Simulation summary

Compound, Space group, System, Method, Remark, Result
ferroelectric o-phase (Pca21) ZrO2 (001) layer between two grounded Ta (110) contacts, -, "body-centred cubic Ta strained onto a film of 8 cation planes, atomically abrupt contacts, single-domain state, zero of polarisation at cubic fluorite", PBEsol with a finer k-mesh on r2SCAN+rVV10 geometries, the same calculation in HSE06 missed its lab check, electron Schottky barrier height with polarization pointing away from the interface 0.80 eV; n-type Schottky barrier with polarisation pointing towards the interface 1.22 eV
a-InGaZnO (In:Ga:Zn = 1:3:6), -, "O atom (bonded to 2 Ga and 2 Zn; 3.09 Å from the defect) at interstitial H (charge -1; as H on metal; nearest metals Zn at 1.7 Å, Ga at 1.7 Å, Zn at 2.5 Å, Zn at 2.9 Å and Zn at 3.1 Å)", LAK on r2SCAN geometries, such values missed their lab check; a learned potential made the glass; usually not the lowest form at this charge, ¹⁷O C_Q -3.24 MHz
amorphous InGaZnO4 (cooled at 3 K/ps), -, "O atom (neighbours Ga at 1.81 Å (which has 4 O), Ga at 1.82 Å (4 O), Zn at 2.01 Å (5 O)), defect-free, quenched sample 6, 1 eV broadening, energy scale calibrated to ZnO's measured peak", r2SCAN with half a core hole, such values missed their lab check; a learned potential made the glass, "O K-edge absorption onset at a cross section of 0.25 Mb 532.70 eV; O K-edge XAS intensity-weighted average energy (IWAE, 528–548 eV) 539.47 eV; O K-edge XAS peak position (1st of 2 peaks) 536.9 eV; O K-edge photoabsorption peak location (no. 2 of 2) 543.3 eV"
hydroxylated (-111) surface of monoclinic HfO2 with 2.3 terminal and 2.3 bridging OH groups per nm², -, "Hf atom (in C6H17HfN3; bonded to 3 N and C, and to 2 O of the surface) of the adsorbed product of the step O-Hf(NMe2)3* + O → O-Hf(NMe2)2(NMeCH2)* + OH (earlier: Hf(NMe2)4 binds at O-H and loses NMe2 as HNMe2), 0.76 nm⁻² coverage", r2SCAN+rVV10, the product may have lower forms, shortest Hf–N bond 2.06 Å; maximum bond distance r_max(Hf–N) 2.25 Å; bond length d(Hf-C) 2.50 Å; shortest Hf(adsorbate)–O(surface) bond length 1.93 Å; distance from Hf to the farthest surface O atom bonded to it 2.20 Å; height relative to the topmost heavy atom of the surface before adsorption 0.9 Å
second transition state in the aqueous cleavage of the Si-Sb bond of SiF3-SbH2 (a cluster model of antimony-doped silicon) by F⁻, -, "3 further explicit waters, etchant at 1 mol/L, associative path; at this point: Si-O forms", B3LYP-D4/C-PCM, -, silicon–antimony separation along the bond to the leaving group 2.628 Å; magnitude of the imaginary frequency ν‡ 61 cm-1; length of the forming Si–O bond 2.767 Å; angle of the bond being formed to the leaving-group bond 79 deg
Si0.5Ge0.5(100)(2×1) surface with one chlorine atom bonded to each end of every dimer, -, "C atom (in C4H10Ga; bonded to 3 H and C; one of 2 alike) of reacted GaEt3 (split into C4H10ClGa (with Cl from the slab, on Cl) and C2H5 (on Ge)), 0.82 nm⁻² coverage", PBEsol ΔSCF on r2SCAN+rVV10 geometries, not checked against measurements; one random arrangement of the alloy; other products may be lower, C 1s binding energy shift relative to C bonded to 3 H and C in gas-phase GaEt3 -0.31 eV
Si(100)-(2×1):H (one H per dimer atom), -, "reaction Si-H* + PO(OMe)3 → Si-PO(OMe)2* + MeOH (ligand exchange on a hydrogen-ended surface), in-plane supercell area of 1.18 nm²", RPBE//r2SCAN+rVV10, not checked against measurements, "activation energy from the adsorbed state 2.77 eV; saddle-point energy relative to the reactant asymptote 3.21 eV; transition-state energy relative to the adsorbed products 2.31 eV; overall kinetic barrier (largest E_later − E_earlier over all pairs of states, counting desorption) 3.21 eV"
"Ir(111), with a quarter layer of O in fcc hollows (2×2)", -, "C atom (bonded to 3 H and C) of intact adsorbed HNEtMe, coverage 0.98 per nm²", r2SCAN+rVV10, -, bond length d(C-H) 1.09 Å; length of the C–C bond 1.52 Å; height relative to the topmost heavy atom of the surface before adsorption 3.0 Å
interstitial oxygen close to the interface between HfO2 and GaN(0001), -, "0.3 Å into the GaN from interface 1, the Ga face, (0001), of GaN against HfO2, bonded to 1 Ga + 1 N at charge 0, bonded to 1 Ga + 2 Hf at charge -2", HISS, one site in one model; a metastable level in HSE06; the defect moves or rebonds away from this site; its depth differs with its charge; the same calculation in HSE06 missed its lab check, thermodynamic charge-state transition energy (0/-1) from the valence band top of GaN 2.51 eV; thermodynamic charge-state transition energy (-1/-2) from the valence band top of GaN 0.84 eV
gaseous HOI, -, name: hypoiodous acid, binary-encounter-Bethe (BEB) theory on G0W0 levels//ωB97X-D3(BJ), not checked against measurements, electron energy at the ionization cross section maximum 67 eV
Al3Ir, "P6_3/mmc, no. 194", "freestanding 1.07-nm-thick (11-20)-oriented thin film, 5-layer slab", RPBE on rescaled r2SCAN geometries, this method missed its lab check on elements' work functions, Φ 4.47 eV
monoclinic Ga2O3, -, "complex of Zn incorporated on the Ga sublattice and a H interstitial defect, charge +1, spin 1/2, on the Ga site with 4 O at a mean 1.84 Å, about C1 symmetry, nucleus: O with 2 Ga at 1.91 to 2.04 Å and 1 Zn at 2.01 Å, with the most spin", HSE, -, p-projected spin magnetization within the atom's PAW sphere 0.612 electrons
amorphous SiO2 with 4.1 F per nm², -, "O atom (bonded to H and P; donating an H bond to O) of intact adsorbed BuPO3H2, coverage 0.69 per nm²", HSE06 ΔSCF on r2SCAN+rVV10 geometries, "its lab check passed, but had no case like this; one small patch, and a learned potential made the glass; the surface is metastable, as it has a lower form", "O 1s BE (vs. E_vac of the adsorbate-free surface, one-point calibration to experiment) 539.83 eV; O 1s core-level shift with respect to the substrate line 1.03 eV"
Sn-substituted wurtzite ZnO (cation-site fraction 2.08%) with compensating cation vacancies (cation-site fraction 2.08%), -, "zero pressure, one Zn46SnO48 SQS, single-domain state", r2SCAN+rVV10, -, clamped-ion piezoelectric stress constant e33 -0.62 C m⁻²; ion-relaxation contribution to e33 2.13 C m⁻²; clamped-ion elastic stiffness C33 306 GPa
zinc-doped InSb (F-43m) with a dopant concentration of 9.0×10²⁰ atoms/cm³ (6.25% of the indium replaced), -, "ordered doping with neutral centers, lattice parameters constrained to undoped r2SCAN+rVV10 values, excluding spin-orbit coupling", TASK on r2SCAN geometries, not checked against measurements, "doped-to-undoped band velocity ratio at the Fermi surface, corrected for supercell band folding 1; fraction of spectral weight remaining in the unfolded band at the Fermi surface (FS) 96 %; projection of the band onto Zn atoms at the Fermi surface 2.1 %; Fermi-surface band character from the original atom on the dopant site, before substitution 1.3 %"
"ZrO2 in the antipolar Pbca structure, dual-substituted on the cation sublattice with 3.12% Sr and 6.25% Ta", -, "0 GPa, Zr29Ta2SrO64 quasirandom supercell, single configuration", GGA-PBEsol, not checked against measurements, ΔE relative to the polar Pca2_1 phase -11.9 meV per formula unit